Calculated properties

Ba2ZrTiO6 in Fm-3m
functional: r2SCAN
remark: doubtful: the cell and its end members may not have kept one structure
BaZrO3–BaTiO3 mixing energy (Pm-3m endmembers as reference): -3.538 meV/atom